Computed values

The (100) facet of orthorhombic In₂GaTe₃ in No. 71 (4.3 Å film) was studied in GGA-PBE, where its surface energy equals 0.22 J/m². The (100) facet of monoclinic RuNi in No. 12 (16.7 Å film) was studied in GGA-PBE (remark: doubtful: it includes the strain energy of another functional's geometry), where its surface energy equals 2.41 J/m². The (110) facet of cubic NbTaMo₂ in No. 225 (4.5 Å film) was studied in PET-OMAD-S (machine-learned potential), where its surface energy equals 2.71 J/m². The (010) facet of orthorhombic SrCaSi in No. 62 (9.8 Å film) was studied in GGA-PBEsol, where its surface energy equals 0.79 J/m². Within EAM (force field), the (001) facet of face-centered cubic Ru (15.1 Å film) is found to have a surface energy of 2.87 J/m². The (0001) facet of rhombohedral Ni₃S₂ in No. 155 (11.7 Å film) was studied in r2SCAN+rVV10 (remark: doubtful: it includes the strain energy of another functional's geometry), where its surface energy equals 1.69 J/m². The (100) facet of tetragonal Pb₂SnSe₃ in No. 139 (6.4 Å film) was studied in MACE-MPA-0 (machine-learned potential), where its surface energy equals 0.41 J/m². Within r²SCAN, the (100) facet of orthorhombic RuC₂ in No. 59 (5.1 Å film) (remark: doubtful: the cells may differ in a second way, such as a distortion that only some of them made, so their differences needn't come from the stated change) is found to have a surface energy of 3.12 J/m². The (11-20) facet of rhombohedral CdHgS₂ in No. 160 (10.5 Å film) was studied in GGA-PBE, where its surface energy equals 0.26 J/m². Within PET-MAD-S 1.6 (machine-learned potential), the (001) facet of monoclinic HfTiO₄ in No. 12 (13.1 Å film) is found to have a surface energy of 0.65 J/m². Within r²SCAN, the (010) facet of monoclinic NaLiS₂ in No. 12 (11.4 Å film) (remark: doubtful: it includes the strain energy of another functional's geometry) is found to have a surface energy of 0.47 J/m². The (100) facet of orthorhombic WMoSi₄ in No. 65 (6.8 Å film) was studied in GGA-PBE, where its surface energy equals 2.21 J/m². The (110) facet of Ir (16.3 Å film) was studied in MEAM (force field), where its surface energy equals 3.06 J/m². Within r²SCAN, the (010) surface of SnPbSTe in Cm (8.8 Å film) (remark: doubtful: it includes the strain energy of another functional's geometry) is found to have a surface energy of 0.21 J/m². The (010) facet of orthorhombic TaNb₂C₃ in No. 71 (4.4 Å film) was studied in MACE-MPA-0 (machine-learned potential), where its surface energy equals 1.81 J/m². Within PET-MAD-S 1.6 (machine-learned potential), the (10-10) facet of hexagonal W₂MoN₃ in No. 189 (12.9 Å film) is found to have a surface energy of 2.20 J/m².